With r2SCAN-L, we obtain for KYIn2Cl6 (space group R3) (remark: doubtful: it includes the strain energy of another functional's geometry) an energy of formation of -1.85 eV per atom.

With PET-OMAD-S (machine-learned potential), we obtain for Al4Si2SeS (space group Aem2) an energy of formation of -0.26 eV per atom.